First-principles data

r²SCAN on r²SCAN+rVV10 geometries predicts that an isolated ZnO(10-10) slab of 6 cation planes built from the P6_3mc wurtzite phase (2×1 cell, bare faces, 1 indium in place of zinc and 1 nitrogen in place of oxygen per 34 Å² cell, dopants in the second cation layer) (remark: the same calculation in r2SCAN+rVV10 missed its lab check) has an energy change on moving In from the film's middle to the site, negative if favorable of -0.115 eV per In.
r²SCAN on r²SCAN+rVV10 geometries gives an isolated AlN(10-10) slab of 6 cation planes built from the P6_3mc wurtzite phase (3×2 lateral cell (92 Å²), no adsorbates, 1 substitutional In at Al sites, dopants in cation layer 1 from the surface) (remark: the same calculation in r2SCAN+rVV10 missed its lab check) an energy change on moving In from the film's middle to the site, negative if favorable of -0.756 eV per In.
PBEsol on r²SCAN+rVV10 geometries gives a vacuum-separated ZrO2 (001) slab containing 6 cation planes and constructed from the non-centrosymmetric orthorhombic structure (space group Pca2_1) (polar c axis, 1×2 cell, 2 OH⁻ on the P+ face and 2 H⁺ on the P− face, 2 In_Zr + 1 V_O per 53 Å² cell, In in the outermost cation layer of the P− face) (remark: the same calculation in r2SCAN+rVV10 missed its lab check; includes a rearrangement of a face with the dopants in the middle) an energy change on moving In from the film's middle to the site, negative if favorable of -0.354 eV per In.
r²SCAN on r²SCAN+rVV10 geometries gives a free-standing (110) film of 6 cation layers cut from rutile (P42/mnm) SnO2 (2×1 cell, bare, doped with 2 In for Sn and 1 O vacancy per 43 Å² cell, dopants in the outermost cation layer) (remark: the same calculation in r2SCAN+rVV10 missed its lab check) an energy change on moving In from the film's middle to the site, negative if favorable of -1.153 eV per In.